First-principles data

first transition state in the aqueous oxidation of the Si-Si bond of SiF3-SiH2BH3⁻ (a cluster model of boron-doped silicon) by peracetic acid, 3 further explicit waters, etchant at 1 mol/L, multistep oxidation; at this point: Si-O forms and H transfer by B3LYP-D4/C-PCM → Si-Si distance (bond to the leaving group) 2.352 Å, magnitude of the imaginary frequency 486 cm-1, Si-O distance (forming bond) 2.091 Å, angle between the forming bond and the bond to the leaving group 86 degrees
amorphous GaZnO_x (Ga/Zn = 1/2), O atom (bonded to 1 Ga and 3 Zn; 3.26 Å from the defect) at an O vacancy (charge 0; the missing O was bonded to 4 Zn; nearest metals Zn at 1.5 Å, Zn at 1.6 Å, Zn at 1.9 Å, Zn at 2.2 Å and Zn at 3.1 Å) by HSE06 on r2SCAN geometries (remark: such values missed their lab check; a learned potential made the glass) → quadrupole coupling C_Q of ¹⁷O 3.36 MHz